[PBEsol] tetragonal SrSiAs2(110) (I-42d, #122), 5.0 Å film: electron affinity (EA) = 3.32 eV